formula, space group, case, functional, result
Ba2Au, R-3m, -, HSE06, density of states within about 0.2 eV of the Fermi level 0.834 states/eV per atom; mean Fermi velocity 4.206 10⁵ m/s
Hf2CSb, P63/mmc, -, WC, density of states within about 0.2 eV of the Fermi level 0.455 states/eV per atom
Hf2PbC, P63/mmc, +0.75% biaxial strain in the (0001) plane, r2SCAN, "density of states within about 0.2 eV of the Fermi level 0.363 states/eV per atom; energy relative to the unstrained cell 1.854 meV/atom; mean in-plane stress, positive in tension 2.205 GPa"
orthorhombic LaScSi2, "Amm2, #38", -, PBEsol, "density of states within about 0.2 eV of the Fermi level 0.788 states/eV per atom; mean Fermi velocity 2.570 10⁵ m/s; shear modulus (Hill average) 45.12 GPa; Young's modulus (Hill average) 114.5 GPa; Drude plasma energy (mean over directions) 2.991 eV; resistivity times mean free path, ρλ (mean over directions) 18.64 10⁻¹⁶ Ω m²"
tetragonal Al3LaSi, "I4mm, #107", on the lattice of LaGaAl3, HSE06, density of states within about 0.2 eV of the Fermi level 0.311 states/eV per atom
MoIr2CuAl4, P4mm, -, vdW-DF-C09, density of states within about 0.2 eV of the Fermi level 0.559 states/eV per atom; largest spin moment on one atom 0.000 μB
tetragonal Pt2RhSn, "P4/mmm, #123", -2.4% uniaxial strain along [110], HSE06, "density of states within about 0.2 eV of the Fermi level 0.496 states/eV per atom; mean Fermi velocity 3.600 10⁵ m/s; energy relative to the unstrained cell 8.732 meV/atom; uniaxial stress, positive in tension -8.193 GPa"
tetragonal CoFe2, "I4/mmm, #139", at 8 GPa, HSE06, density of states within about 0.2 eV of the Fermi level 0.254 states/eV per atom; spin polarisation near the Fermi level -12.00 %; largest spin moment on one atom 3.147 μB
tetragonal BLaNPt, "P4/nmm, #129", -, optPBE-vdW, density of states within about 0.2 eV of the Fermi level 0.335 states/eV per atom
orthorhombic nitinol (TiNi), "Pmma, #51", on the lattice of TiPd, r2SCAN, density of states within about 0.2 eV of the Fermi level 1.141 states/eV per atom; mean Fermi velocity 2.528 10⁵ m/s
Nb2VMn3, P4/mmm, +3% biaxial strain in the (110) plane, SOGGA, "density of states within about 0.2 eV of the Fermi level 0.420 states/eV per atom; energy relative to the unstrained cell 25.28 meV/atom; mean in-plane stress, positive in tension 9.754 GPa"
cubic Ag4CaPd, "F-43m, #216", -, HSE06, density of states within about 0.2 eV of the Fermi level 0.246 states/eV per atom; shear modulus (Hill average) 29.93 GPa; Young's modulus (Hill average) 79.29 GPa; elastic constant C11 108.7 GPa; elastic constant C12 58.61 GPa; elastic constant C44 33.71 GPa
trigonal Co3Fe2Sn, "P-3m1, #164", on the lattice of Fe2Co3Ge, PBEsol, density of states within about 0.2 eV of the Fermi level 1.100 states/eV per atom; spin polarisation near the Fermi level -66.75 %; largest spin moment on one atom 2.676 μB
tetragonal GaSn3Sr, "I4mm, #107", -, HSE06, density of states within about 0.2 eV of the Fermi level 0.352 states/eV per atom
orthorhombic Cd2CuTi6, "Fmmm, #69", "+2.25% uniaxial strain along [010], other dimensions held", HSE06, density of states within about 0.2 eV of the Fermi level 0.378 states/eV per atom
cubic HfNiPtZn, "F-43m, #216", +2% biaxial strain in the (111) plane, PBEsol, "density of states within about 0.2 eV of the Fermi level 0.569 states/eV per atom; mean Fermi velocity 5.078 10⁵ m/s; energy relative to the unstrained cell 9.853 meV/atom; mean in-plane stress, positive in tension 5.303 GPa"
monoclinic CdGa4, "C2/m, #12", -, HSE06, density of states within about 0.2 eV of the Fermi level 0.297 states/eV per atom
hexagonal GaHf2N, "P63/mmc, #194", +1% uniaxial strain along [1-100], r2SCAN, "density of states within about 0.2 eV of the Fermi level 0.289 states/eV per atom; energy relative to the unstrained cell 1.211 meV/atom; uniaxial stress, positive in tension 2.561 GPa"
rhombohedral GaNiSb, "R-3m, #166", -, r2SCAN, "density of states within about 0.2 eV of the Fermi level 0.395 states/eV per atom; Drude plasma energy (mean over directions) 5.897 eV; Drude plasma energy (in the basal plane) 5.771 eV; Drude plasma energy (along c) 6.140 eV; resistivity times mean free path, ρλ (mean over directions) 11.66 10⁻¹⁶ Ω m²; resistivity times mean free path, ρλ (in the basal plane) 12.34 10⁻¹⁶ Ω m²"
rhombohedral O2PdRu, "R-3m, #166", -, r2SCAN, "density of states within about 0.2 eV of the Fermi level 0.801 states/eV per atom; mean Fermi velocity 2.916 10⁵ m/s; Drude plasma energy (mean over directions) 4.511 eV; Drude plasma energy (in the basal plane) 5.442 eV; Drude plasma energy (along c) 1.353 eV; resistivity times mean free path, ρλ (mean over directions) 9.644 10⁻¹⁶ Ω m²"
tetragonal CrV5, "P4/mmm, #123", -, PBEsol+SOC, density of states within about 0.2 eV of the Fermi level 1.516 states/eV per atom
orthorhombic HfNZr, "Cmmm, #65", -, HSE06, density of states within about 0.2 eV of the Fermi level 0.332 states/eV per atom
tetragonal BaO6SrTa2, "P4/mmm, #123", -, vdW-DF-cx, density of states within about 0.2 eV of the Fermi level 0.238 states/eV per atom
monoclinic LiO8, "Cm, #8", at 3 GPa, r²SCAN+D3(BJ), density of states within about 0.2 eV of the Fermi level 0.253 states/eV per atom